{"formula": "calcium fluoride (CaF₂)", "sg": "Fm3̄m", "case": "La replacing Ca adjacent to a vacancy on the Ca sublattice, charge -1, atom: Ca with 8 F at 2.25 to 2.41 Å, 3.8 Å from the defect", "xc": "r2SCAN ΔSCF", "remark": "such values missed their lab check, which had only other elements", "Ca 2p core-level binding energy shift from the defect-free crystal [eV]": -0.68, "initial-state contribution to the Ca 2p core-level shift relative to the perfect crystal [eV]": -0.67, "ΔEB(Ca 2p) due to final-state effects (vs. the pristine host) [eV]": -0.01}
{"formula": "w-aluminum nitride", "case": "Ca replacing Al adjacent to Zr replacing Al, charge 0, atom: Ca with 4 N at 2.19 to 2.23 Å, part of the defect", "xc": "HSE06 ΔSCF on r2SCAN geometries", "remark": "such values missed their lab check, which had only other elements", "Ca 2p core-level shift with respect to Ca_Al in the -1 charge state [eV]": 0.65}
{"formula": "hexagonal gallium nitride", "case": "Ca replacing Ga adjacent to F replacing N, charge -1, atom: Ca with 1 F at 2.14 Å and 3 N at 2.21 to 2.26 Å, part of the defect", "xc": "PBEsol ΔSCF on r2SCAN geometries", "remark": "such values missed their lab check, which had only other elements", "Ca 2p core-level shift with respect to Ca_Ga in the -1 charge state [eV]": 0.34}
{"formula": "corundum (alumina)", "case": "Ca replacing Al adjacent to Cu in an interstitial position, charge 0, atom: Ca with 6 O at 2.06 to 2.40 Å, part of the defect", "xc": "HSE06 ΔSCF on r2SCAN geometries", "remark": "such values missed their lab check, which had only other elements", "Ca 2p core-level shift with respect to Ca_Al in the -1 charge state [eV]": 0.67}